Simulation summary

aluminum nitride in P6$_{3}$mc, ordered alloy with Ga on 1 of 8 Al sites, wurtzite structure, neutral Al7GaN8 cell of symmetry P3m1, in tension along [0001], other stresses relaxed | r2SCAN meta-GGA | transverse strain (perpendicular to the load and to [2-1-10], at 15% tensile strain): -1.3 % | transverse strain (perpendicular to the load and to [2-1-10], at 16.2% tensile strain): -1.2 % | transverse strain (perpendicular to the load and to [2-1-10], at 17.5% tensile strain): -1.1 %
cobalt in P6$_{3}$/mmc, under a constant hydrostatic pressure of 4 GPa, in tension along [2-1-10], other stresses relaxed, stress and strain counted from the hydrostatic state | GGA-PBEsol | transverse strain (along [0001], at 10% tensile strain): -2.0 %
silicon in Fd-3m, ordered alloy with Be on 1 of 16 Si sites, neutral Si15Be cell of symmetry F-43m, in tension along [111], other stresses relaxed | r2SCAN meta-GGA | transverse strain (along [1-10], at 15% tensile strain): -2.6 % | transverse strain (along [1-10], at 17.5% tensile strain): -2.8 % | transverse strain (along [1-10], at 20% tensile strain): -2.9 % | transverse strain (along [1-10], at 22.5% tensile strain): -3.1 % | transverse strain (along [1-10], at 25% tensile strain): -3.2 %
GaN in P63mc, ordered alloy with In on 1 of 6 Ga sites, wurtzite structure, neutral Ga5InN6 cell of symmetry P31m, in tension along [0001], other stresses relaxed | r2SCAN meta-GGA | transverse strain (along [2-1-10], at 13.8% tensile strain): -1.5 % | transverse strain (along [2-1-10], at 15% tensile strain): -1.4 %
titanium mononitride in Fm-3m, under a constant hydrostatic pressure of 8 GPa, in tension along [111], other stresses relaxed, stress and strain counted from the hydrostatic state | r2SCAN meta-GGA | transverse strain (along [1-10], at 1% tensile strain): -0.3 % | transverse strain (along [1-10], at 2.5% tensile strain): -0.6 % | transverse strain (along [1-10], at 5% tensile strain): -1.2 % | transverse strain (along [1-10], at 7.5% tensile strain): -1.7 % | transverse strain (along [1-10], at 10% tensile strain): -2.2 % | transverse strain (along [1-10], at 12.5% tensile strain): -2.6 %
tungsten in Im-3m, under a constant hydrostatic pressure of 8 GPa, in tension along [111], other stresses relaxed, stress and strain counted from the hydrostatic state | r2SCAN meta-GGA | transverse strain (perpendicular to the load and to [1-10], at 1% tensile strain): -0.3 % | transverse strain (perpendicular to the load and to [1-10], at 2.5% tensile strain): -0.7 % | transverse strain (perpendicular to the load and to [1-10], at 5% tensile strain): -1.5 % | transverse strain (perpendicular to the load and to [1-10], at 7.5% tensile strain): -2.2 % | transverse strain (perpendicular to the load and to [1-10], at 10% tensile strain): -2.8 % | transverse strain (perpendicular to the load and to [1-10], at 12.5% tensile strain): -3.4 %
tungsten disilicide in I4/mmm, C11b structure, in tension along [110], other stresses relaxed | r2SCAN meta-GGA | transverse strain (along [001], at 1% tensile strain): -0.1 % | transverse strain (along [001], at 2.5% tensile strain): -0.3 % | transverse strain (along [001], at 5% tensile strain): -0.6 % | transverse strain (along [001], at 7.5% tensile strain): -0.8 % | transverse strain (along [001], at 10% tensile strain): -1.0 %
ZnO in P63mc, wurtzite structure, in tension along [10-10], other stresses relaxed | r2SCAN meta-GGA | transverse strain (along [-12-10], at 1% tensile strain): -0.5 % | transverse strain (along [-12-10], at 2.5% tensile strain): -1.1 % | transverse strain (along [-12-10], at 5% tensile strain): -2.1 % | transverse strain (along [-12-10], at 7.5% tensile strain): -3.0 % | transverse strain (along [-12-10], at 10% tensile strain): -3.6 % | transverse strain (along [-12-10], at 12.5% tensile strain): -4.0 %